bare Ru(0001) substrate, ordered monolayer of the alkyne C12H5F17 (R-C≡CH → RCC* + ½ H2, R = 1H,1H,2H,2H-perfluorodecyl), 2.27 × 10¹⁴ molecules/cm², 1 per cell by optB88-vdW on rev-vdW-DF2 geometries (remark: this kind of calculation missed its lab check; such changes were mostly too negative; noisy by about 0.05 eV) → work function change upon coating 0.25 eV
cubic BN, Be-Be pair (Be_B–Be_B), most stable configuration of each charge state by r2SCAN (remark: not checked against measurements) → lowest principal value of the force dipole tensor at defect charge q = -1, Fermi level at the top of the valence band (positive when it dilates the crystal) 6.1 eV, P2 (principal elastic dipole components ordered P1 ≤ P2 ≤ P3, positive = expansive), q = -1, EF = E_VBM 15.9 eV, maximum eigenvalue of the elastic dipole tensor Pij for q = -1 and EF = E_VBM (positive = expansive) 17.8 eV
bixbyite In2O3 in Ia-3, Tc on In's site, charge +2, spin 1, on the In site with 6 O at a mean 2.19 Å, about C2 symmetry, nucleus: In with 6 O at 2.10 to 2.37 Å, 3.41 Å from the atom with the most spin, mean of 2 alike by HSE06 → e²Qq/h of ¹¹⁵In -82.2 MHz, quadrupolar asymmetry parameter ηQ 0.64, Voronoi spin population of the atom 0.005 electrons, net s-electron spin within the atom's projector augmented-wave sphere 0.003 electrons, local p-channel spin population (PAW-sphere projection) 0.002 electrons
amorphous gallium zinc oxide with an atomic Ga:Zn ratio of 5:1, O atom (bonded to 2 Ga and 2 Zn; to 2 Ga and 1 Zn without the defect; 2.56 Å from the defect) at an O vacancy holding one H (charge -1; as H on metal; the missing O was bonded to 2 Ga and 1 Zn; nearest metals Ga at 1.4 Å, Ga at 1.8 Å, Zn at 2.8 Å, Ga at 3.2 Å and Ga at 3.3 Å) by LAK on r²SCAN geometries (remark: such values missed their lab check; a learned potential made the glass; metals trap two of the electrons) → C_Q (e²qQ/h) of ¹⁷O 2.60 MHz
reaction chd* → cyclo[CH2CHCHCHCHCH]* + H* on Ir(111) precovered with 1.9 hfac per nm², 1.61 nm² cell, chd: 1,3-cyclohexadiene, hfac: hexafluoroacetylacetonate by r²SCAN+rVV10//rev-vdW-DF2 (remark: the same calculation in rev-vdW-DF2 missed its lab check on clean surfaces' barriers; any barrier to entering the layer is left out) → energy of the activated complex relative to the reactant in the gas phase -2.58 eV
TiN in No. 225, ordered alloy formed by replacing 1 out of every 8 Ti atoms with Fe, neutral Ti7FeN8 cell of symmetry Fm-3m by RPBE → average lattice parameter a referred to the host unit cell 4.273 Å
dissociation of adsorbed SiH3Cl into adsorbed SiH3 and adsorbed Cl on Ni-terminated δ-Ni2Si(100), axes ordered b < a < c, at a PF3 precoverage of 2.9 nm⁻², supercell area of 1.05 nm² by optB88-vdW//rev-vdW-DF2 (remark: the same calculation in rev-vdW-DF2 missed its lab check on clean surfaces' barriers; the barrier may be too high, as the path starts above the reactants' lowest state; the layer rearranges into a higher form than its reference, and a lower one may exist) → energy of the activated complex relative to the reactant in the gas phase -0.91 eV, transition-state energy relative to that on the clean surface, both referenced to the gas phase 0.15 eV
monoclinic ZrO2(010) sandwiched between TiN(001) electrodes with an excess of 5.5 O atoms/nm², added O atom (bonded to 3 Zr at 2.08 to 2.10 Å; 4.3 Å into the monoclinic ZrO2(010) from the electrode's outer plane) at interstitial O (4.3 Å into the monoclinic ZrO2(010) from the electrode's outer plane) in a stack by r2SCAN (remark: one small model of the interface; includes a wider rearrangement of the stack) → ground-state Bader charge of O -1.33 e, occupancy gain of the atom carrying the core hole (states within about ±1 eV of EF) 0.00
GaN(0001)–Al2SiO5 interface structure, O atom (bonded to 1 Si at 1.67 Å and 2 Al at 1.76 to 1.79 Å; 3.1 Å from the defect's centre; 2.3 Å into the amorphous Al2SiO5 from the interface at the Ga face (0001) of GaN) at a Ga dangling bond (backed by three N) with added Cl (charge 0; 0.1 Å into the GaN from the interface at the Ga face (0001) of GaN) in a stack by PBEsol ΔSCF on HSE06 geometries (remark: atoms' shifts narrowly missed their lab check; one small model of the interface; includes a wider rearrangement of the stack) → O 1s core-electron binding energy shift (ΔCEBE), zeroed at the interior average of the amorphous Al2SiO5 film without the defect 0.53 eV, O 1s binding energy shift due to initial-state effects, relative to the line averaged over the interior of the amorphous Al2SiO5 before the defect is introduced 0.46 eV, total minus initial-state O 1s BE shift, both measured from the mean line inside the amorphous Al2SiO5 with the defect absent 0.07 eV
SiO2 on Si0.75Ge0.25(001) strained to Si, Si atom (bonded to 3 O at 1.63 to 1.65 Å and 1 Si at 2.47 Å; 1.4 Å from the defect's centre; 5.9 Å into the amorphous SiO2 from the other interface) at an O vacancy (charge 0; 5.6 Å into the amorphous SiO2 from the interface) in a stack by PBEsol ΔSCF on HSE06 geometries (remark: atoms' shifts narrowly missed their lab check; one small model of the interface; the alloy is an ordered stand-in; the frozen core made Si's shifts 12% too large in test molecules; includes this model's interface dipole) → EB(Si 2p) − ⟨EB⟩(Si 2p inside defect-free Si0.75Ge0.25) 3.33 eV, ΔE_init(Si 2p) relative to the mean binding energy inside defect-free Si0.75Ge0.25 1.45 eV, Si 2p core-level shift due to final-state screening, measured from the interior average of the Si0.75Ge0.25 with the defect absent 1.88 eV
cubic GaSb, Al at an interstitial site (Al_i), defects of charge +1, ignoring scattering from mobile carriers by r²SCAN + T-matrix and Boltzmann transport (remark: this method missed its lab check on dopants that give free carriers; the defect's scattering is probably a little low) → phonon thermal conductivity at 300 K and a defect density of 1 × 10¹⁷ cm⁻³ 36.2 W/mK, κph (T = 300 K, n_def = 1 × 10¹⁸ cm⁻³) 35.8 W/mK, κ_lat(300 K) at a defect concentration of 1×10¹⁹ cm⁻³ 32.4 W/mK, 300 K lattice thermal conductivity at a defect density of 1E20 cm-3 20.7 W/mK, κ_lat(300 K) at a defect concentration of 1×10²¹ cm⁻³ 8.59 W/mK
dissociation of adsorbed MoOCl4 into adsorbed MoCl4 and O on the H-covered, Si-terminated Mo3Si(110) surface (14.8 H nm⁻²), supercell area of 1.35 nm² by rev-vdW-DF2 (remark: this method missed its lab check on clean surfaces' barriers; the saddle has no imaginary mode on a rigid slab; the layer rearranges into a higher form than its reference, and a lower one may exist; any barrier to entering the layer is left out; the saddle is mainly another motion than the bond's breaking) → energy of the activated complex relative to the reactant in the gas phase -2.27 eV